DFT results

## Ge dangling bond back-bonded to three Ge atoms near the SiO2/Ge(001) interface, 0.7 Å into the Ge from interface 1, total charge 0, reaction: Ge• + NH3 → Ge-NH2 + H
DFT-r2SCAN results
remark: one path at one site in one model; the released atom ends up bonded, not free; the bonds that change differ from those named; not checked against measurements
apparent activation energy relative to the separated neutral dangling bond and gas-phase NH3: 1.63 eV

## a Si dangling bond (backed by three C) near the interface of Al2O3 on 4H-SiC(0001), 0.8 Å into the 4H-SiC from interface 1, the Si face, (0001), of 4H-SiC against Al2O3, total charge 0, reaction: Si• + NH3 → Si-NH2 + H
DFT-HSE06 results
remark: one path at one site in one model; an end point may not be fully relaxed; more than one step, with one saddle converged; not checked against measurements
apparent activation energy relative to the separated neutral dangling bond and gas-phase NH3: 1.12 eV